Calculated properties

compound, symmetry, theory, result
ReB2, Pmmn, PBE, "N_B,p(E_F) 0.057 per eV per atom of any kind"
CdFeF4, P21/c, r²SCAN+U, mean atomic volume 13.6 Å3/atom